According to WC, tetragonal SrAgTeCl [P4/nmm] has an average electron effective mass of 0.19 m_0.